[HSE03] Rh2AgIn (space group P4/mmm), on the lattice of Rh2ZnIn: minimum optical phonon frequency ω_min at the Γ point (imaginary modes negative) = 160.9 cm^-1
[DFT (r2SCAN)] cubic PdAgZnIn (space group F-43m, cubic): lattice constant a = 6.427 Å, volumetric mass density = 9.869 g/cm^3, nearest-neighbor distance averaged over all atoms = 2.783 Å
[DFT (PBEsol)] monoclinic CsRbP2F8 (space group C2, monoclinic), on the lattice of CsRbAs2F8: minimum optical phonon frequency ω_min at the Γ point (imaginary modes negative) = 32.97 cm^-1, mean clamped-ion dielectric constant = 2.094, directionally averaged long-wavelength refractive index = 1.447
[DD-r²SCANH] tetragonal LiCuGa2S4 (space group I-42m, tetragonal): calculated energy band gap = 2.81 eV
[PBEsol+SOC] ScGe2 (space group Cmcm), +3.6% uniaxial strain along [001]: average DOS within approximately ±0.2 eV of the Fermi level = 0.396 states/eV per atom
[hybrid DFT (HSE06)] CdBeSSe (space group Pmn21), +1.6% biaxial strain in the (001) plane: calculated smallest direct gap = 2.944 eV
[r²SCAN+D3(BJ)] orthorhombic RbBeCl3 (space group Cmc21, orthorhombic), +2.4% uniaxial strain along [001]: minimum optical phonon frequency ω_min at the Γ point (imaginary modes negative) = 54.39 cm^-1, mean clamped-ion dielectric constant = 2.523, directionally averaged long-wavelength refractive index = 1.588
[r²SCAN+rVV10] rhombohedral SnB2TiO6 (space group R-3, rhombohedral), +1.6% biaxial strain in the (11-20) plane: mean atomic volume = 11.2 Å³/atom
[DFT (PBEsol)] tetragonal CuAlSe2 (space group P42/m, tetragonal) (remark: without LO-TO splitting): highest-frequency Γ mode without LO–TO splitting = 426 cm^-1
[DFT (PBEsol)] monoclinic Pd4AuIn (space group C2/m, monoclinic): bulk modulus B = 179 GPa
[DFT (PBEsol)] SrCa3O4 (space group Pm-3m), +3% biaxial strain in the (001) plane, other dimensions held: static dielectric constant ε0 = 34.1
[DFT (PBEsol)] orthorhombic CdZn2SSe2 (space group Imm2, orthorhombic): E_f = -0.65 eV per atom